Computed values

DFT-LDA gives BAl5N6 (P3m1) a calculated smallest valence-to-conduction band gap at the same k-point of 3.664 eV.
rev-vdW-DF2 predicts that NaLaZr2O6 (I-42m, tetragonal) has a directional harmonic mean hole mass ⟨1/m_h*⟩⁻¹ of 1.272 mₑ.